Calculated properties

Crystal & Symmetry & Method & Product of λ and the phonons' mean square energy in r2SCAN, with any correction for spin-orbit coupling [meV²] & Logarithmic mean energy of the phonons that couple in r2SCAN, with any correction for spin-orbit coupling [meV] \\
\hline
Ca2 In1 Mg3 & No. 166 & r²SCAN & 97 & 14.2 \\
Mg1 O1 Y3 & No. 221 & r²SCAN & 125 & 19.3 \\